DFT results

MoO7RhTa (P21/c, #14) by r2SCAN+rVV10 → calculated smallest direct gap 1.07 eV
Al20Cu3Sb21 (P1, #1) by HSE06 → calculated smallest direct gap 1.31 eV, calculated E_gap with SO coupling 1.03 eV
CrS3Sb (Pnma, #62) by HSE06 → calculated smallest direct gap 2.15 eV
AgInSe4Zn2 (Pmn21, #31) by HSE06 → calculated smallest direct gap 1.60 eV